Crystal, Symmetry, Method, Magnetic moment [μB/atom]
francium potassium gold fluoride (Fr2KAuF6), "Fm-3m, #225", DFT-r2SCAN, 0.00
K2PaPo3, "C2/m, #12", r2SCAN+rVV10, 0.00
Zr-Mn-Pd compound ZrMn2Pd8, "C2/m, #12", DFT-r2SCAN, 0.00
barium gadolinium uranium oxide (Ba2GdUO6), "C2/m, #12", r2SCAN+U, 0.80
BaFeKNa2O18Si4Ti3, "P1, #1", r2SCAN+U, 0.00
Hf-Mn-Al compound HfMn6Al6, "Imm2, #44", DFT-r2SCAN, 0.00
V-Ir-Al compound V4Ir5Al, "P4/mmm, #123", DFT-r2SCAN, 0.00
Ti-Ni-Ga compound TiNi14Ga, "P4/mmm, #123", DFT-r2SCAN, 0.45
CaPdScO4, C2/c, DFT-r2SCAN, 0.00
strontium cobalt rhodium phosphide (SrCoRhP2), "I-4m2, #119", DFT-r2SCAN, 0.00
lithium palladium fluoride (Li3PdF6), "R-3, #148", DFT-r2SCAN, 0.10
silver chromium hafnium sulfide (AgCrHfS4), "P2, #3", DFT-r2SCAN, 0.00
Ti-Rh-Pt compound Ti3Rh2Pt, "Cmmm, #65", DFT-r2SCAN, 0.00
Mn-Zn compound MnZn3, "I4/mmm, #139", DFT-r2SCAN, 0.00
Mn-Ru-Ga compound MnRu5Ga4, "P4/mmm, #123", DFT-r2SCAN, 0.00
Co-Pd-Al compound CoPdAl2, "P4/mmm, #123", DFT-r2SCAN, 0.21